{"formula": "Ir₃Te₅Se", "sg": "Cm", "xc": "PET-OMat-S (machine-learned potential)", "mean atomic volume [Å³/atom]": 23.9}
{"formula": "La₄BiSb", "sg": "I4mm", "case": "substitutional arsenic on the antimony site, 1 in 5", "xc": "GGA-PBE", "unit cell dimension a [Å]": 4.667, "unit-cell edge length c [Å]": 18.34, "average distance from the dopant site to its 9 nearest neighbors [Å]": 3.297, "lattice volume change on a per-atom basis [%]": -1.200}
{"formula": "ZnInAlS4", "sg": "R3m", "case": "(11-20) surface, 4.0 Å film", "xc": "HSE", "calculated bandgap energy [eV]": 2.70}
{"formula": "WMoS₄", "sg": "Cm", "case": "two-dimensional (2D) nanosheet, 1 layer", "xc": "PBE+D3(BJ)", "reciprocal of the direction-averaged inverse hole effective mass [m_0]": 0.498}
{"formula": "CdSnMoO₆", "sg": "P312", "case": "(112̄0) surface, 5.3 Å film", "xc": "HSE06@PBE", "calculated smallest direct gap [eV]": 4.144}
{"formula": "Ta₂AsP", "sg": "Imm2", "case": "(010) surface, 5.1 Å film", "xc": "GGA-PBEsol", "E_vac − EF [eV]": 4.59}
{"formula": "MoW₂O₉", "sg": "Cmmm", "xc": "r²SCAN", "mean atomic volume [Å³/atom]": 14.9}
{"formula": "LiYNCl", "sg": "R3m", "case": "neutral hydrogen interstitial, 28-atom cell", "xc": "SCAN", "cell spin magnetic moment [μB]": 1, "largest local magnetic moment (spin contribution) [μB]": 0.173}
{"formula": "C54 TiGe2", "sg": "Fddd", "case": "(100) surface, 3.8 Å film", "xc": "GGA-PBE", "remark": "doubtful: it includes the strain energy of another functional's geometry", "E_surf [J/m^2]": 1.39}
{"formula": "NaLaZr₂O₆", "sg": "Imm2", "case": "neutral sodium on the lanthanum site, 40-atom cell, from the pure elements", "xc": "GGA-PBEsol", "E_form [eV]": 8.09}
{"formula": "D03 Fe3Ga", "sg": "Fm-3m", "case": "(110) surface, 8.0 Å film", "xc": "r²SCAN", "E_vac − EF [eV]": 4.74}
{"formula": "Fe6PtNi", "sg": "P4/mmm", "xc": "GGA-PBE", "unit cell dimension a [Å]": 4.036, "unit-cell edge length c [Å]": 6.130}
{"formula": "CuPt-ordered GaAlAs₂", "sg": "R3m", "case": "(112̄0) surface, 4.0 Å film", "xc": "GGA-PBEsol", "electron affinity (EA) [eV]": 3.79}
{"formula": "AlGa₂P₃", "sg": "Cmc2₁", "case": "(100) surface, 11.6 Å film", "xc": "PBE0@PBE", "E_vac − E_VBM [eV]": 6.33}
{"formula": "Sc2InN3", "sg": "Immm", "case": "(010) surface, 4.5 Å film", "xc": "GGA-PBE", "E_vac − E_VBM [eV]": 3.89}
{"formula": "Ti₃C₂Ge", "sg": "P6₃/mmc", "case": "substitutional niobium on the titanium site (6-fold site), 1 in 24", "xc": "LDA", "density of electronic states g(E) within roughly 0.4 eV on either side of the Fermi level [states/eV per atom]": 0.317}